DFT results

Compound  Case  Functional  Remark  Isotropic ¹⁷O hyperfine coupling [MHz]  Principal ¹⁷O hyperfine value (smallest in size) [MHz]  Principal ¹⁷O hyperfine value (middle in size) [MHz]  Principal ¹⁷O hyperfine value (largest in size) [MHz]
a-InGaZnO4 (low density, 5.24 g/cc)  O atom (neighbours Ga at 1.81 Å (which has 3 O), In at 2.15 Å (5 O), In at 2.18 Å (5 O); 2.79 Å from the defect) at an O vacancy (charge +1; the missing O was bonded to 2 Ga and 2 Zn; nearest metals Ga at 1.7 Å, Ga at 1.9 Å, Zn at 2.5 Å, Zn at 3.3 Å and Zn at 3.7 Å)  LAK on r²SCAN geometries  not checked against measurements; a learned potential made the glass; this form is never the stable one in HSE06  -50.0  -38.9  -39.3  -71.9